First-principles data

* IrF* → Ir* + F* on Si-precovered Ir(111) (16.5 Si/nm²), 1.03 nm² cell: harmonic transition-state theory on RPBE//rev-vdW-DF2 (remark: the surface itself rearranges; the layer rearranges into a lower form than its reference; the layer has a lower arrangement that the search missed; the barrier may be far too high, as the path may not begin at the reactant's lowest pose; counts from the reactant's rearranged layer; the top may be too high, as its layer is in a higher form than the reactant's; the layer is metastable) log10 k$_{fwd}$ (s⁻¹) at 200 °C 8.2, log10 k$_{fwd}$ (s⁻¹) at 300 °C 8.9, log10 k$_{fwd}$ (s⁻¹) at 400 °C 9.5
* rutile TiO2 with 6 Ge for Ti in 8 formula units, one quasi-random cell, stress-free, space group Imm2, the ideal rutile cell's axes a ≤ b: r²SCAN+rVV10 (remark: this method missed its lab check; undoped rutile TiO2 comes out much too soft) polar soft-mode frequency ω$_{SM}$ along a 66 cm-1, soft-mode frequency along the b axis 66 cm-1, soft-mode frequency (E ∥ c) 432 cm-1, soft-mode fraction of the ionic dielectric tensor component ε$_{ion}$,aa 0.49, Δε$_{soft}$/ε$_{ion}$ along b 0.49, c-axis soft-mode contribution normalized to the c-axis ionic dielectric constant 0.87
* amorphous SiO$_{2}$ with an areal OH density of 4.1 groups/nm², reaction O-H* + (O)2WF4* → (O)3WF3* + HF (later ligand exchange; following O-H* + WF6 → O-WF5* + HF and then O-H* + O-WF5* → (O)2WF4* + HF; the grafted W is bonded to two O of the surface), 1.45 nm² cell: HSE06-D3(BJ)//r²SCAN+rVV10 (remark: not checked against measurements; includes a rearrangement after desorption; may be largely strain; one patch of a glass that a learned potential made) product desorption energy -0.96 eV
* bare Si(100), with buckled dimers (p(2×2)), C atom (in C2H5; bonded to 2 H and C, and to Si of the surface) of reacted AlEt3 (split into C4H10Al (on Si) and C2H5 (on Si)), coverage 0.85 per nm²: r²SCAN ΔSCF on r²SCAN+rVV10 geometries (remark: its lab check passed, but had no case like this; other products may be lower) C 1s binding energy (referenced to the vacuum level of the adsorbate-free surface, calibrated to one measured line) 288.97 eV
* InCl3 adsorbed on bare cubic TaN(100), distorted, coverage 0.65 per nm², intact: rev-vdW-DF2 (remark: the same calculation in r2SCAN+rVV10 missed its lab check; partly dissociated, with a bond stretched by over 18%; the thin slab distorts; counts from the monomer, though the vapour can be largely dimers; the surface is metastable, as it has a lower form; at best metastable, as a reacted form is lower in r2SCAN+rVV10) binding energy to the surface (negative if bound) -5.14 eV
* pristine Ru(0001), ordered monolayer of the alcohol C4H10O (R-OH → RO* + ½ H2, R = butyl), 3.97 molecules per nm², 1 per cell: rev-vdW-DF2 (remark: this kind of calculation missed its lab check; such tilts were far too large) tail tilt angle θ from the surface normal 43 °
* am-InGaZnO$_{4}$, O atom (neighbours Ga at 1.86 Å (which has 4 O), Zn at 2.07 Å (4 O), Ga at 2.18 Å (5 O), In at 2.27 Å (5 O); 2.53 Å from the defect) at an O vacancy (charge +1; the missing O was bonded to 1 In, 1 Ga and 1 Zn; nearest metals Ga at 1.8 Å, In at 2.1 Å, Zn at 2.7 Å, Zn at 3.0 Å and Ga at 3.4 Å): r²SCAN (remark: a learned potential made the glass; this form is never the stable one in HSE06) spin-up minus spin-down s-electron count in the atomic PAW sphere 0.011 electrons, spin-up minus spin-down p occupancy of the atom's PAW sphere 0.068 electrons
* AlNi [Pm$\bar{3}$m], free-standing (111) slab, 0.74 nm thick,, 9 atomic layers, both faces Al-terminated, with 7.1 Cl atoms/nm² adsorbed in an ordered layer on the top face: PBEsol on rescaled r²SCAN geometries Fermi-level DOS normalized per conductor atom 0.556 states/(eV atom)
* single gas-phase pair of neutral Be and Mo atoms, lowest electronic state found, relative to the separate atoms: scalar-relativistic Hartree-Fock (remark: not checked against measurements) interaction energy at a separation of 1.4 Å 8.865 eV, interaction energy at a separation of 1.5 Å 6.546 eV, interaction energy at a separation of 1.6 Å 4.912 eV, interaction energy at a separation of 1.8 Å 2.752 eV, interaction energy at a separation of 2 Å 1.220 eV, interaction energy at a separation of 2.2 Å 0.410 eV
* gas-phase ion-pair formation e⁻ + EtSH → CH2CH2SH⁺ (rearranged) + H⁻ + e⁻, parent molecule: ethanethiol: r²SCAN-D4//ωB97X-D3(BJ) (remark: not checked against measurements) thermochemical threshold at 0 K 10.16 eV
* gas-phase dissociation NiCl2(NHMe2)⁻ → NiCl2⁻ + HNMe2: ωB97M-V//ωB97X-D3(BJ) (remark: not checked against measurements) D(0 K) 0.38 eV
* gas-phase reaction Sc(Me-amd)Cp2 → Sc(CH3NC(CH2)NCH3)Cp + CpH, Me-amd: N,N'-dimethylacetamidinate: transition-state theory on ωB97M-V//PBE0-D3(BJ) with Lindemann falloff (remark: this method missed its lab check on main-group rates; the saddle lies below the separated products) base-10 logarithm of the reaction rate constant in s⁻¹ at 300 °C in N$_{2}$ at 100 Pa -11.2
* alpha-Al$_{2}$O$_{3}$ [R$\bar{3}$c], S$_{O}$ defect, neutral, 1e20 defects/cm³: r²SCAN + T-matrix and Boltzmann transport (remark: this method missed its lab check) lattice thermal conductivity perpendicular to the c axis at 300 K 33.1 W m⁻¹ K⁻¹, phonon thermal conductivity parallel to the c-axis at T = 300 K 34.5 W m⁻¹ K⁻¹
* single gas-phase pair of neutral Zn and Ge atoms, lowest electronic state found, relative to the separate atoms: scalar-relativistic ωB97M-V (remark: not checked against measurements) interaction energy at a separation of 0.25 Å 9821.5 eV, interaction energy at a separation of 0.3 Å 6464.9 eV, interaction energy at a separation of 0.35 Å 4300.5 eV, interaction energy at a separation of 0.4 Å 2919.6 eV, interaction energy at a separation of 0.45 Å 2062.3 eV, interaction energy at a separation of 0.5 Å 1507.3 eV
* the reaction Pt(CH3)2(cod)(g) + 2 SiH2Cl2(g) → PtSi(s) + CH2CHCCH(g) + SiCl2(g) + 2 C2H2(g) + 3 H2(g) + 2 CH3(g) + 2 HCl(g), cod: 1,5-cyclooctadiene: optB88-vdW//rev-vdW-DF2 (remark: this method missed its lab check, putting depositions too far uphill) reaction energy without zero-point or thermal corrections 12.29 eV, Gibbs free energy change at 200 °C for gaseous reactants and products each at 1 bar 5.31 eV, Gibbs free energy change at 300 °C for gaseous reactants and products each at 1 bar 4.08 eV, Gibbs free energy change at 400 °C for gaseous reactants and products each at 1 bar 2.84 eV
* amorphous In-Ga-Zn oxide (In:Ga:Zn = 2:3:1), O atom (bonded to 2 In, 1 Ga and 1 Zn; 3.21 Å from the defect) at an O vacancy holding two H (charge +2; as one H on metal and a hydroxyl; the missing O was bonded to 1 In and 2 Ga; nearest metals Ga at 2.0 Å, In at 2.0 Å, Ga at 2.5 Å, Zn at 3.5 Å and Ga at 3.5 Å): HSE06 on r²SCAN geometries (remark: such values missed their lab check; a learned potential made the glass) C_Q(¹⁷O) -3.00 MHz